Calculated properties

* amorphous indium gallium zinc oxide with an atomic ratio of In:Ga:Zn = 2:2:1, O atom (bonded to 2 In and 1 Ga; 3.91 Å from the defect) at interstitial H (charge +1; as a hydroxyl; nearest metals In at 2.7 Å, Zn at 2.9 Å, In at 3.0 Å, Zn at 3.0 Å and In at 3.0 Å): r²SCAN (remark: not checked against measurements; a learned potential made the glass; includes a lasting rearrangement of the glass; without the cell's charged background, about 0.2 eV higher per unit of positive charge; with the core hole its sign may differ) O 1s XPS binding energy shift (initial-state approximation) referenced to the mean of all O sites in the defect-free film -0.46 eV, O 1s binding energy shift without final-state effects, relative to the same atom in the absence of the defect -0.05 eV
* gaseous SbH2Br, name: bromodihydridoantimony: binary-encounter-Bethe (BEB) theory on G0W0 levels//ωB97X-D3(BJ) (remark: this method missed its lab check) total electron-impact ionization cross section at the peak 10.2 Å²
* acetylacetone (enol) adsorbed on GaN(0001), with three Cl for every four top Ga atoms, coverage 0.95 per nm², intact: r²SCAN+rVV10 (remark: the slab has an unscreened polarization field) surface deformation energy 0.01 eV, adsorbate preparation energy 0.00 eV, adsorbate-surface interaction energy relative to the deformed fragments -0.48 eV, nonlocal correlation contribution to the adsorption energy (dispersion) -0.32 eV
* ZrF4 in amorphous form, reaction Zr* + 4 F* + 3 Zn(C2H5)2(g) → Zr vacancy + ZrF(C2H5)3(g) + 3 ZnF(C2H5)(g) at a top Zr atom (originally bonded to 6 F), 1.39 nm² cell: RPBE//r²SCAN+rVV10 (remark: r2SCAN+rVV10 missed its lab check on which materials etch; one site of one small amorphous model) overall reaction energy per atom removed 5.17 eV
* amorphous oxide of In and Zn in the atomic ratio 1:3, O atom (bonded to 1 In and 4 Zn; 3.24 Å from the defect) at an O vacancy with one H 2.4 Å away (charge -1; as H on metal; the missing O was bonded to 1 In and 3 Zn; the metals nearest to the vacant site are In at 1.7 Å, Zn at 1.8 Å, Zn at 2.0 Å, Zn at 2.3 Å and In at 3.3 Å): r²SCAN (remark: such values missed their lab check; a learned potential made the glass; it may ionize in a larger cell; metals trap two of the electrons, and in HSE06 such forms are almost never as stable as charge +1) ¹⁷O NMR quadrupolar coupling parameter C_Q 2.43 MHz, η_Q 0.21
* monoclinic HfO2 (P21/c), S on O's site next to interstitial Li, charge +1, on the O site with 3 Hf at 2.04 to 2.14 Å, atom: Hf with 6 O at 2.03 to 2.41 Å, 1 S at 2.37 Å and 1 Li at 2.49 Å, 2.4 Å from the defect: HSE06 ΔSCF on r²SCAN geometries (remark: such values missed their lab check, which had only other elements; the frozen core may make Hf's shifts 10 to 20% too large) Hf 4f core-level shift relative to the perfect crystal -0.09 eV
* AlClI2* on Al-terminated NiAl(100): r²SCAN+rVV10//rev-vdW-DF2 (remark: the same calculation in rev-vdW-DF2 missed its lab check on binding energies; some starts fell apart, so it may be short-lived) ΔG_ads (harmonic approximation, 200 °C, 10 Pa) -1.86 eV, ΔG_ads (harmonic approximation, 300 °C, 10 Pa) -1.59 eV, ΔG_ads (harmonic approximation, 400 °C, 10 Pa) -1.33 eV
* amorphous Ga-Zn oxide (Ga:Zn = 1:5), Ga atom (bonded to 4 O and 1 H; to 4 O without the defect; 1.78 Å from the defect) at interstitial H (charge -1; as H on metal; nearest metals Zn at 1.7 Å, Ga at 1.8 Å, Zn at 2.2 Å, Zn at 3.0 Å and Zn at 3.1 Å): r²SCAN (remark: not checked against measurements; a learned potential made the glass; usually not the lowest form at this charge; without the cell's charged background, about 0.2 eV higher per unit of positive charge; with the core hole its sign may differ) Ga 1s XPS binding energy shift (initial-state approximation) referenced to the mean of all Ga sites in the defect-free film -0.06 eV, Ga 1s binding energy shift without final-state effects, relative to the same atom in the absence of the defect -0.09 eV
* bulk solid BiBr3, layered structure, space group C2/m, 2 formula units per primitive cell: PBE0-D4//rev-vdW-DF2 (remark: the same calculation in rev-vdW-DF2 missed its lab check on differences between like compounds; melting and decomposition are ignored) common logarithm of the equilibrium vapor pressure in Pa at 25 °C -9.3, common logarithm of the equilibrium vapor pressure in Pa at 250 °C 0.8, common logarithm of the equilibrium vapor pressure in Pa at 300 °C 2.0, common logarithm of the equilibrium vapor pressure in Pa at 350 °C 2.9, temperature giving 1 Torr saturation vapor pressure over the solid 581 K
* amorphous indium gallium zinc oxide with an atomic ratio of In:Ga:Zn = 5:1:6, Zn atom (bonded to 4 O; 2.40 Å from the defect) at interstitial H (charge -1; as a hydroxyl; nearest metals Zn at 2.3 Å, Zn at 2.4 Å, Zn at 2.5 Å, In at 2.5 Å and Zn at 2.8 Å): HSE06 on r²SCAN geometries (remark: such values missed their lab check; a learned potential made the glass; it may ionize in a larger cell; metals trap two of the electrons, and in HSE06 such forms are almost never as stable as charge +1) nuclear quadrupole coupling constant C_Q of ⁶⁷Zn 16.5 MHz
* gas-phase ligand-exchange reaction NiCl2 + SiH(CH3)3 → NiHCl + SiCl(CH3)3: PBE0-D3(BJ)//ωB97X-D3(BJ) (remark: not checked against measurements; the saddle lies below the separated products) H(TS) − H(separated reactants) at 298 K on the triplet (S = 1) surface 22.4 kJ mol⁻¹
* β-Ga2O3, Ir_Ga, charge 0, on the Ga site with 6 O at 1.94 to 2.07 Å, atom: O with 3 Ga at 1.88 to 2.06 Å and 1 Ir at 2.08 Å, 2.1 Å from the defect: PBEsol ΔSCF on r²SCAN geometries (remark: such values missed their lab check) O 1s core-level shift relative to the same site in the perfect crystal 0.31 eV, O 1s core-level binding energy shift relative to the average over O sites in the perfect crystal 0.42 eV
* zinc-blende SiGe (F-43m), Co on Si's site, an ordered alloy, charge 0, spin 1/2, about C3v symmetry, nucleus: Ge with 1 Co at 2.35 Å and 3 Si at 2.40 Å, 2.35 Å from the atom with the most spin: r²SCAN on HSE06 geometries (remark: may be spin-contaminated) Voronoi spin population of the atom 0.072 electrons
* gas-phase protolysis YCp3 + CH3OH → Y(CH3O)Cp2 + CpH: PW6B95-D3(BJ)//ωB97X-D3(BJ) (remark: the same calculation in ωB97M-V missed its lab check on transition metals' reaction enthalpies) molar reaction enthalpy Δ_rH at T = 298 K 25.4 kJ mol⁻¹
* N2O on PF3/Rh(111) at a precoverage of 3.0 PF3/nm², 1.01 nm² cell: optB88-vdW//rev-vdW-DF2 (remark: the same calculation in rev-vdW-DF2 missed its lab check on clean surfaces) energy of adsorption (negative = exothermic) -0.57 eV, adsorption energy relative to that on the clean surface (positive = destabilized) 0.01 eV
* 3C-SiC, Co_Si, 3C polytype, charge -2, spin 3/2, about Td symmetry, nucleus: Co with 4 C at 2.02 Å, part of the defect and with the most spin: r²SCAN on HSE06 geometries Voronoi spin population of the atom 2.150 electrons